DFT results

Within LDA, the (11-20) Cd3S2Se surface in P3m1, #156 (8.5 Å film) (remark: doubtful: it includes the strain energy of another functional's geometry) is found to have a surface formation energy of 0.46 J m⁻².

Within r2SCAN, the (001) surface of B19 WIr in Pmma (19.4 Å film) (remark: doubtful: it includes the strain energy of another functional's geometry) is found to have a surface formation energy of 2.66 J m⁻².

Within PBE, the (001) surface of rutile CrO2 in P42/mnm (4.4 Å film) is found to have a surface formation energy of 1.49 J m⁻².

the (11-20) YAuZn4 surface in P6/mmm, #191 (8.8 Å film) was studied in PBE, where its surface formation energy equals 0.97 J m⁻².

The (001) surface of HfTiO4 in P2/c (5.1 Å film) was studied in PBE, where its surface formation energy equals 1.04 J m⁻².

Within PBEsol, the (100) In5P3Sb2 surface in Imm2, #44 (6.5 Å film) is found to have a surface formation energy of 0.58 J m⁻².

Within r2SCAN+rVV10, the (110) IrNiGeSi surface in Pmm2, #25 (4.5 Å film) (remark: doubtful: it includes the strain energy of another functional's geometry) is found to have a surface formation energy of 1.36 J m⁻².

Within MACE-MPA-0 (machine-learned potential), the (11-20) ferroelectric LiNbO3 surface (5.2 Å film) is found to have a surface formation energy of 0.80 J m⁻².

Within r2SCAN, the (100) surface of YScN2 in P4/nmm (8.4 Å film) is found to have a surface formation energy of 2.57 J m⁻².

the (111) Ti3Sn surface in Pm-3m, #221 (7.2 Å film) was studied in revPBE (remark: doubtful: it includes the strain energy of another functional's geometry), where its surface formation energy equals 1.42 J m⁻².

the (11-20) NiAs-type NiTe surface (4.0 Å film) was studied in PBEsol, where its surface formation energy equals 0.50 J m⁻².

Within PW91, the (001) GeSiO4 surface in P2_1, #4 (14.1 Å film) (remark: doubtful: it includes the strain energy of another functional's geometry) is found to have a surface formation energy of 1.46 J m⁻².

Within PBEsol, the (110) c-BN surface (9.0 Å film) (remark: doubtful: it includes the strain energy of another functional's geometry) is found to have a surface formation energy of 3.13 J m⁻².

Within MACE-MPA-0 (machine-learned potential), the (111) AuCu3-type LuGa3 surface (9.8 Å film) is found to have a surface formation energy of 0.89 J m⁻².

Within PBE, the (0001) Mn3Sn surface in P6_3/mmc, #194 (6.4 Å film) (remark: doubtful: it includes the strain energy of another functional's geometry) is found to have a surface formation energy of 1.57 J m⁻².

The (110) surface of MoNiSi in F-43m (3.9 Å film) was studied in PET-OMat-S (machine-learned potential), where its surface formation energy equals 1.65 J m⁻².